DFT (r2SCAN) run on zirconium zinc nitride Zr₃ZnN (Cmcm, no. 63), (110) facet, d_slab = 6.4 Å finished: mean distance to the nearest neighbour = 2.274 Å, distance between the film's outermost nuclei = 5.221 Å, shortest distance between two atoms = 2.045 Å
DFT (r2SCAN) run on Sc3Te4 (C2/m), (110) surface, 3.9 Å film finished: mean distance to the nearest neighbour = 2.806 Å, distance between the film's outermost nuclei = 2.826 Å, shortest distance between two atoms = 2.794 Å
DFT (r2SCAN) run on intermetallic TaRu₆Ga₅ (Cmmm, no. 65), (010) facet, d_slab = 6.4 Å finished: mean distance to the nearest neighbour = 2.595 Å, distance between the film's outermost nuclei = 4.354 Å, shortest distance between two atoms = 2.562 Å
DFT (r2SCAN) run on xenotime-type ScAsO₄, (110) facet, d_slab = 4.8 Å finished: mean distance to the nearest neighbour = 1.769 Å, distance between the film's outermost nuclei = 4.335 Å, shortest distance between two atoms = 1.693 Å
r²SCAN+rVV10 run on Mn2GeBr6 (C2/m), sheet, 1 layer finished: mean distance to the nearest neighbour = 2.698 Å, height between the outermost atoms = 3.163 Å, lattice constant a = 3.880 Å, lattice constant b = 20.34 Å
DFT (r2SCAN) run on tungsten ruthenium nickel silicide W₂RuNi₂Si₄ (P3m1, no. 156), (112̄0) facet, d_slab = 7.8 Å finished: mean distance to the nearest neighbour = 2.365 Å, distance between the film's outermost nuclei = 6.170 Å, shortest distance between two atoms = 2.282 Å
hybrid DFT (HSE06) run on In₂PAs (Cm, no. 8), (010) facet, d_slab = 6.3 Å finished: mean distance to the nearest neighbour = 2.562 Å, distance between the film's outermost nuclei = 4.801 Å, shortest distance between two atoms = 2.514 Å
DFT (r2SCAN) run on ZrTa2WC4 (R3m), (11-20) surface, 6.3 Å film finished: mean distance to the nearest neighbour = 2.092 Å, distance between the film's outermost nuclei = 4.795 Å, shortest distance between two atoms = 2.002 Å
hybrid DFT (HSE06) run on Mg₂SeTe (P4/mmm, no. 123), (110) facet, d_slab = 11.4 Å finished: mean distance to the nearest neighbour = 2.741 Å, distance between the film's outermost nuclei = 9.325 Å, shortest distance between two atoms = 2.582 Å
DFT (PBEsol) run on holmium vanadium oxide HoVO₄ (I4₁/a, no. 88), (001) facet, d_slab = 11.1 Å finished: mean distance to the nearest neighbour = 1.810 Å, distance between the film's outermost nuclei = 10.07 Å, shortest distance between two atoms = 1.691 Å
DFT (PBEsol) run on intermetallic DyAu₂Al₂ (P4/nmm, no. 129), (100) facet, d_slab = 4.3 Å finished: mean distance to the nearest neighbour = 2.583 Å, distance between the film's outermost nuclei = 2.879 Å, shortest distance between two atoms = 2.457 Å
DFT (r2SCAN) run on intermetallic Co₂PtNi₃Al₆ (P2/m, no. 10), (100) facet, d_slab = 18.3 Å finished: mean distance to the nearest neighbour = 2.472 Å, distance between the film's outermost nuclei = 16.66 Å, shortest distance between two atoms = 2.419 Å
DFT (PBEsol) run on mercury bismuth arsenide HgBiAs (R3m, no. 160), (112̄0) facet, d_slab = 8.0 Å finished: mean distance to the nearest neighbour = 2.774 Å, distance between the film's outermost nuclei = 7.128 Å, shortest distance between two atoms = 2.581 Å
DFT (r2SCAN) run on intermetallic IrRhNi₂Al₄ (P4/mmm, no. 123), (110) facet, d_slab = 10.4 Å finished: mean distance to the nearest neighbour = 2.480 Å, distance between the film's outermost nuclei = 8.549 Å, shortest distance between two atoms = 2.392 Å
hybrid DFT (HSE06) run on Ga₄SiO₈ (C2/m, no. 12), (001) facet, d_slab = 22.6 Å finished: mean distance to the nearest neighbour = 1.817 Å, distance between the film's outermost nuclei = 21.90 Å, shortest distance between two atoms = 1.717 Å
DFT (PBEsol) run on intermetallic Sc₃Ru₂NiSn₃, film, in (101̄0) orientation,, approximately 13 Å thick, indexed in the ordered unit cell, with Ti on the outermost Sc sites finished: mean distance to the nearest neighbour = 2.625 Å, height between the outermost atoms = 10.79 Å, distance from a replaced site to the nearest atom of the rest of the film = 2.425 Å